First-principles data

According to SCAN+rVV10, a sheet of W2O3I4 in C2/m (2 layers) has a cleavage energy of 0.23 J m⁻².